{"compound": "surface-fluorinated monoclinic HfO2(001) bearing 7.6 bridging fluorine atoms per square nanometer", "system": "surface O atom (bonded to 2 Hf, and to Si of the adsorbate; 0.1 Å below the adsorbate-free surface's top heavy atom) beside reacted SiF4 (split into F3Si (on Hf and O) and F (on Hf)), adsorbed at an areal density of 0.95/nm²", "method": "r2SCAN ΔSCF on r2SCAN+rVV10 geometries", "remark": "its lab check passed, but had no case like this; one of several forms of this termination; the surface is metastable, as it has a lower form; other products may be lower", "core-level O 1s binding energy (from the vacuum level of the adsorbate-free surface, calibrated to one measured line) [eV]": 538.13, "core-level O 1s binding-energy shift (relative to the substrate's own line) [eV]": 1.70, "initial-state part of the O 1s shift (relative to the substrate's own line) [eV]": 0.64, "final-state (screening) part of the O 1s shift (relative to the substrate's own line) [eV]": 1.06}